First-principles data

[r2SCAN+SOC] trigonal Yb2CN2O2 [P-3m1], Si incorporated on the C sublattice (Si_C), sublattice concentration 1/4 (remark: doubtful: it includes the strain energy of another functional's geometry): substitution energy = 1.9 eV
[LAK] cubic TiNbV4 [F-43m]: density of states within about 0.4 eV of the Fermi level = 1.740 states/eV per atom
[DFT-HSE06] β-UCdO4: calculated widest gap near the Fermi level = 3.871 eV, calculated gap between filled and empty levels = 3.871 eV
[PBEsol+D3(BJ)] Cu2Ga2SeTe3 [C2], Zn substituting for Ga, 1 in 8 (remark: doubtful: it includes the strain energy of another functional's geometry): substitution energy = 0.4 eV
[DFT-PBEsol] α-WP2, neutral P-on-W antisite (P_W), supercell of 36 atoms, under phosphorus-rich conditions: formation energy = 1.8 eV
[DFT-PBEsol] YRuRhSn [F-43m]: lowest optical phonon at the zone centre (negative if imaginary) = 161.8 cm⁻¹
[rev-vdW-DF2] RhPdZnGa, thin (110)-oriented layer, around 8 Å in thickness (remark: doubtful): density of states within about 0.2 eV of the Fermi level = 0.379 states/eV per atom
[DFT-HSE06] Rh2Al5 [P63/mmc]: density of states within about 0.4 eV of the Fermi level = 0.114 states/eV per atom
[DFT-PBEsol] orthorhombic Ca5InGa2 [Fmmm], neutral Ca-on-Ga antisite (Ca_Ga), 32-atom supercell: density of states within about 0.4 eV of the Fermi level = 0.812 states/eV per atom
[DFT-r2SCAN] TiNiC [P-62m] (remark: doubtful: the average over energy may be far from the value at the Fermi level itself, and can even change the other way): density of states within about 0.4 eV of the Fermi level = 0.473 states/eV per atom
[optPBE-vdW] hexagonal Ta2CoAl3 [P6_3/mmc], neutral Al vacancy (V_Al), relative to the pure elements, supercell of 36 atoms (remark: doubtful: it includes the strain energy of another functional's geometry): formation energy = 2.6 eV
[DFT-r2SCAN] hexagonal Ta3V7Ge6 [P-62m]: lattice constant a = 7.389 Å, lattice constant c = 4.949 Å
[DFT (LDA)] orthorhombic Mg2Pt5Sb [Pbam]: density of states within about 0.4 eV of the Fermi level = 0.367 states/eV per atom
[DFT-r2SCAN] monoclinic WMo3P6As2 [Cm], O incorporated on the P sublattice (O_P) (site 2 of 6), sublattice concentration 1/18: substitution energy = 0.4 eV
[AM05] orthorhombic LaHfAu2Ga2 [Amm2], neutral Au vacancy (V_Au), relative to the pure elements, supercell of 24 atoms (remark: doubtful: it includes the strain energy of another functional's geometry): formation energy = 2.4 eV
[PET-OMAD-S (machine-learned potential)] rhombohedral CuPt3Co4O8 [R-3m]: shear modulus (Hill average) = 99.33 GPa, Young's modulus (Hill average) = 261.9 GPa, elastic constant C11 = 348.5 GPa, elastic constant C12 = 131.6 GPa, elastic constant C13 = 171.0 GPa, elastic constant C33 = 611.4 GPa